compound, system, functional, remark, result
H-decorated V_O near the interface between the (001) face of monoclinic HfO2 and amorphous SiO2, at a depth of 0.8 Å in monoclinic HfO2 from interface 2, hybrid DFT (HSE06), one site in one model; this method missed its lab check, isotropic Hf-177 hyperfine coupling of the atom with the most spin (charge state 0) 167.3 MHz
O-vacancy defect near the interface of an amorphous HfO2 film on amorphous Al2O3, "within a-HfO2, 1.9 Å beyond interface 1, first shell of 3 Hf", hybrid DFT (HSE06), one site in one model; this method missed its lab check, isotropic Hf-177 hyperfine coupling of the atom with the most spin (charge state -1) 220.9 MHz
an O vacancy near the interface of amorphous HfO2 on monolayer WS2, "5.1 Å into the amorphous HfO2 from interface 2, at a site bonded to 3 Hf", HSE06+D3(BJ), one site in one model; this method missed its lab check, isotropic Hf-177 hyperfine coupling of the atom with the most spin (charge state +1) 182.8 MHz